Simulation summary

LAK on r2SCAN geometries run on indium gallium oxide (amorphous, 2 In per 1 Ga), In atom (bonded to 5 O; 3.02 Å from the defect) at two interstitial H from a split H2 (charge 0; as one H on metal and a hydroxyl; the metals nearest to either H are In at 1.7 Å, Ga at 2.5 Å, In at 2.7 Å, In at 2.8 Å and In at 3.0 Å) (remark: such values missed their lab check, which had only other elements; a learned potential made the glass) finished: indium-115 quadrupolar coupling C_Q = 306 MHz
HSE06 on r2SCAN geometries run on indium zinc oxide (amorphous, 2 In per 1 Zn), In atom (bonded to 5 O and 1 H; to 6 O without the defect; 1.97 Å from the defect) at an O vacancy holding one H (charge +1; as H on metal; the missing O was bonded to 3 In and 1 Zn; nearest metals Zn at 2.0 Å, In at 2.1 Å, In at 2.2 Å, In at 2.8 Å and In at 3.5 Å) (remark: such values missed their lab check, which had only other elements; a learned potential made the glass) finished: indium-115 quadrupolar coupling C_Q = 75 MHz
HSE06 on r2SCAN geometries run on amorphous multicomponent oxide with In, Ga and Zn cations in a mole ratio of 3:1:1, In atom (with a share of the trapped electrons; neighbours O at 2.10, 2.12 and 2.21 Å; nearest metal Ga at 2.85 Å; 1.4 Å from the defect) at an O vacancy (charge 0; the missing O was bonded to 1 In and 2 Ga; nearest metals In at 1.4 Å, Ga at 1.8 Å, Ga at 2.3 Å, In at 3.5 Å and In at 3.5 Å) (remark: such values missed their lab check, which had only other elements; a learned potential made the glass; it may ionize in a larger cell) finished: indium-115 quadrupolar coupling C_Q = -206 MHz, EFG asymmetry parameter η = 0.77
HSE06 on r2SCAN geometries run on indium zinc oxide (amorphous, 5 In per 1 Zn), In atom (bonded to 5 O; 3.60 Å from the defect) at an O vacancy (charge +2; the missing O was bonded to 2 In and 1 Zn; nearest metals Zn at 2.3 Å, In at 2.3 Å, In at 2.5 Å, Zn at 3.0 Å and Zn at 3.1 Å) (remark: such values missed their lab check, which had only other elements; a learned potential made the glass; the sign means little, as η is near 1) finished: indium-115 quadrupolar coupling C_Q = 218 MHz
HSE06 on r2SCAN geometries run on indium gallium oxide (amorphous, 3 In per 1 Ga), In atom (bonded to 5 O; 3.52 Å from the defect) at interstitial H (charge -1; as H on metal; nearest metals In at 1.8 Å, In at 2.1 Å, In at 2.3 Å, In at 2.8 Å and In at 3.5 Å) (remark: such values missed their lab check, which had only other elements; a learned potential made the glass; usually not the lowest form at this charge) finished: indium-115 quadrupolar coupling C_Q = 249 MHz